Calculated properties

When Al2O3 (R-3c) is measured, the density is 3.99 g/cm³ (hexagonal-rhombohedral, ceramic) and the cohesive energy is 3052 kJ/mol, or 6.326 eV per atom (α, 0 K, from formation enthalpies). Within r²SCAN, alpha-Al2O3 (space group R-3c) is found to have a volumetric mass density of 3.99 g cm⁻³, an energy above the lowest-energy combination of other phases of -314 meV per atom and an E_coh of 6.45 eV per atom.